Simulation summary

formula & system & functional & ∠C–C–Al [degrees] \\
\hline
corundum (aluminum oxide) & $\mathrm{C_{O}}$–$\mathrm{C_{Al}}$ complex, charge -3, C1 symmetry, atom: the other of the defect's two C, with 1 C and 1 Al as neighbours & DFT-r2SCAN & 142 \\